Calculated properties

Formula  System  Functional  Remark  Result
(2×1)-reconstructed Si(100) carrying one Cl on every dimer atom  etch step (*Si)SiCl3 → *SiCl + SiCl2(g) (SiCl2 leaving; once the site has reacted with 2 HCl), 1.18 nm² surface cell  transition-state theory on RPBE//r2SCAN+rVV10  r2SCAN+rVV10 missed its lab check on barriers; includes the strain of a crowded layer  log10(k [s⁻¹]) of the activated step at 25 °C -10.5; log10(k [s⁻¹]) of the activated step at 250 °C -0.4; log10(k [s⁻¹]) of the activated step at 600 °C 5.0
(110) surface of CuCl  ligand transfer Cl* + H(Me2amd) → Me2amd* + HCl (Me2amd = N,N'-dimethylacetamidinate), which hands Me2amd to a top Cu atom (originally bonded to 3 Cl), 1.60 nm² surface cell  HSE06-D3(BJ)//r2SCAN+rVV10  r2SCAN+rVV10 missed its lab check on barriers; a higher saddle may lie on the way; the product has a lower form; the whole slab distorted, so it may not be the real surface  maximum energy climb along the path through desorption, from any state to a later one 2.09 eV
the aqueous cleavage of the Sb-O bond of Sb(OH)2-OSb(OH)2 (a cluster model of the native oxide of a III-V compound of Sb) by acid hydrolysis with H3O⁺  3 further explicit waters, etchant at 1 mol/L, an alternative to the lowest path found, associative path  r2SCAN-D4/SMD//B3LYP-D4  this method missed its lab check; rough, as a constrained structure stands in for a saddle; probably too high, as the hydronium must stay beside the bond  free energy of activation ΔG_act (25 °C, max. rise from reactants or any prior minimum) 20.7 kJ/mol
amorphous multicomponent oxide with In, Ga and Zn cations in a mole ratio of 2:1:2  In atom (bonded to 5 O; 3.85 Å from the defect) at an O vacancy (charge +2; the missing O was bonded to 2 In, 1 Ga and 1 Zn; nearest metals Zn at 1.9 Å, Ga at 2.0 Å, In at 2.4 Å, In at 2.6 Å and Ga at 3.3 Å)  DFT (r2SCAN)  such values missed their lab check, which had only other elements; a learned potential made the glass; the sign means little, as η is near 1  nuclear quadrupole interaction constant C_Q(¹¹⁵In) -145 MHz; asymmetry η_Q of the quadrupole coupling tensor 0.97